First-principles data

r2SCAN+rVV10 run on CaSbO2Cl in #63, (0 1 0) surface finished: ionization potential = 6.05 eV